First-principles data

amorphous In-Ga-Zn oxide (In:Ga:Zn = 4:1:1), Ga atom (bonded to 4 O at 1.83 to 1.88 Å), defect-free, quenched sample 2 by r²SCAN (remark: such values missed their lab check; a learned potential made the glass) → NQCC C_Q for Ga-71 11.5 MHz, EFG asymmetry parameter η 0.63